Calculated properties

Q: What does DFT (r2SCAN) give for MoNb₂O₈ (P1) (remark: signs depend on the cell's orientation)?
A: The bare electronic contribution to r11 is 1.74 pm/V, the bare electronic contribution to r53 is 0.57 pm/V, the bare electronic contribution to r43 is 0.66 pm/V, the bare electronic contribution to r22 is 1.18 pm/V, the bare electronic contribution to r32 is 0.55 pm/V and the bare electronic contribution to r31 is 0.49 pm/V.

Task: estimate the DFT (r2SCAN) result for MgP₄Si₂Zn (I4̄).
Answer: max. phonon frequency 512 cm-1, highest LO phonon frequency at Γ 512 cm-1, ⟨ω_ph⟩ 292 cm-1, Debye characteristic temperature from the first moment of the phonon spectrum 560 K, largest gap in the vibrational density of states (VDOS) 34 cm-1 and ZPE 54.3 meV per atom

Task: estimate the r²SCAN + SOC result for Ca₅FSb₃ (I4/mcm) (remark: The undoped crystal's own electrons and holes change the coefficient by 10 μV/K or more up to 10¹⁹ per cm³ at 900 K, and the second set's often at heavier doping and lower temperature too. Those values hang on the gap, and on giving electrons and holes the same relaxation time. r2SCAN usually makes a gap too narrow. HSE06 gives these bands a gap of 0.81 eV).
Answer: intrinsic carrier conc. (T = 600 K) 9.2e+16 per cm³ and intrinsic carrier conc. (T = 900 K) 1.5e+18 per cm³

Task: estimate the r²SCAN+rVV10 and r²SCAN result for La₂S₂Te (P3̄m1).
Answer: Frohlich constant for electrons 1.43, polaron binding energy E_pol (electron) 42 meV, polaron mass for electrons 0.83 m₀, Frohlich coupling strength for holes 1.36, binding energy of the hole polaron 40 meV and polaron effective mass m_p* (holes) 0.73 m₀